Simulation summary

DFT-LDA gives an AP-stacked bilayer of GaSe-structured InS with the AbbA BaaB stacking sequence (sites lettered from the bottom, anions in capitals) (remark: not checked against measurements) an interlayer gap Δz between the interfacial atomic planes of 2.858 Å, an interlayer shear mode (SM) frequency for rigid layers of 15.1 1/cm and an ω_LBM (rigid layers) of 29.2 1/cm. optB86b-vdW gives a parallel bilayer of MgBr2 on GaSe in AbbA BcA stacking (sites lettered from the bottom, anions in capitals, strained to a common lattice) (remark: not checked against measurements; sensitive to the choice of valence shells) an interlayer gap Δz between the interfacial atomic planes of 3.283 Å. DFT-LDA gives a bilayer of PtSSe (S-Pt-Se from the bottom) in AbC AbC stacking (sites lettered from the bottom, anions in capitals) (remark: not checked against measurements) an interlayer gap Δz between the interfacial atomic planes of 2.264 Å, an electrostatic potential step Δφ across the slab (vacuum above minus below) of 1019.7 mV, an interlayer shear mode (SM) frequency for rigid layers of 37.2 1/cm and an ω_LBM (rigid layers) of 37.2 1/cm. rev-vdW-DF2 predicts that AP-AlS/PtS2 with GaSe-type AlS above PtS2, AbC AccA stacking (sites lettered from the bottom, anions in capitals, strained to a common lattice) (remark: not checked against measurements) has an interlayer gap Δz between the interfacial atomic planes of 2.998 Å, an electrostatic potential step Δφ across the slab (vacuum above minus below) of 254.1 mV, an interlayer shear mode (SM) frequency for rigid layers of 21.6 1/cm and an ω_LBM (rigid layers) of 35.0 1/cm. DFT-LDA predicts that a bilayer of α-In2Se3-type In2S3 (fourfold side up) on α-In2Se3-type In2S3 (fourfold side down) in AbBcA BaCcB stacking (under a vertical pressure of 1 GPa, sites lettered from the bottom, anions in capitals) (remark: not checked against measurements; a layer's own planes slip at some shifts, so it may keep its form only by symmetry) has an interlayer gap Δz between the interfacial atomic planes of 2.625 Å, an electrostatic potential step Δφ across the slab (vacuum above minus below) of 24.4 mV, an interlayer shear mode (SM) frequency for rigid layers of 19.9 1/cm, an ω_LBM (rigid layers) of 33.4 1/cm and an atom-averaged electrostatic potential of the upper layer minus that of the lower layer of 24.2 mV. rev-vdW-DF2 gives a parallel bilayer of MgCl2 on PtSe2 in AbC AbC stacking (sites lettered from the bottom, anions in capitals, strained to a common lattice) (remark: not checked against measurements; sensitive to the choice of valence shells) an interlayer gap Δz between the interfacial atomic planes of 3.145 Å. DFT-LDA gives two-layer GaSe in parallel orientation (lower layer AbbA, upper layer BccB) (at -4% biaxial strain, sites lettered from the bottom, anions in capitals) (remark: not checked against measurements) an interlayer gap Δz between the interfacial atomic planes of 3.193 Å, an electrostatic potential step Δφ across the slab (vacuum above minus below) of -24.6 mV, an interlayer shear mode (SM) frequency for rigid layers of 12.3 1/cm, an ω_LBM (rigid layers) of 23.4 1/cm and an atom-averaged electrostatic potential of the upper layer minus that of the lower layer of -24.8 mV. r2SCAN+rVV10 predicts that a bilayer of MoSiGeN4 (N-Si-N-Mo-N-Ge-N from the bottom) on WSi2N4 in AbBcBbA BcCaCcB stacking (sites lettered from the bottom, anions in capitals, strained to a common lattice) (remark: not checked against measurements) has an interlayer gap Δz between the interfacial atomic planes of 2.988 Å, an electrostatic potential step Δφ across the slab (vacuum above minus below) of -434.0 mV, an interlayer shear mode (SM) frequency for rigid layers of 16.7 1/cm, an ω_LBM (rigid layers) of 29.9 1/cm and a transferred electron density Δn (bottom layer → top layer) of -2.94 ×10¹² cm⁻². DFT-LDA predicts that the SMoSe/SeMoS bilayer of Janus MoSSe in the AbA BcB configuration (at +2% biaxial strain, sites lettered from the bottom, anions in capitals) (remark: not checked against measurements) has an interlayer gap Δz between the interfacial atomic planes of 3.054 Å, an electrostatic potential step Δφ across the slab (vacuum above minus below) of -61.8 mV, an interlayer shear mode (SM) frequency for rigid layers of 21.9 1/cm, an ω_LBM (rigid layers) of 33.0 1/cm, an energy splitting of the two highest occupied bands at K of 74 meV and an atom-averaged electrostatic potential of the upper layer minus that of the lower layer of -58.0 mV. DFT-LDA predicts that AbC AcB-stacked SnSSe on ZrS2, with SnSSe ordered Se-Sn-S from the bottom (sites lettered from the bottom, anions in capitals, strained to a common lattice) (remark: not checked against measurements) has an interlayer gap Δz between the interfacial atomic planes of 2.822 Å, an electrostatic potential step Δφ across the slab (vacuum above minus below) of -168.8 mV, an interlayer shear mode (SM) frequency for rigid layers of 19.3 1/cm and an ω_LBM (rigid layers) of 39.3 1/cm. optB86b-vdW gives a bilayer of HfSSe (S-Hf-Se from the bottom) on GaSe in AbbA BcA stacking (sites lettered from the bottom, anions in capitals, strained to a common lattice) (remark: not checked against measurements; sensitive to the choice of valence shells) an interlayer gap Δz between the interfacial atomic planes of 3.106 Å. rev-vdW-DF2 predicts that the AcBbA BcCaB configuration of double-layer Ga2Te3 (α-In2Se3 structure type, inner cations tetrahedral, outer cations octahedral) (sites lettered from the bottom, anions in capitals) (remark: not checked against measurements; rough, as the gap is nearly or fully closed; a layer's own planes slip at some shifts, so it may keep its form only by symmetry; sensitive to the choice of valence shells) has an interlayer gap Δz between the interfacial atomic planes of 3.396 Å.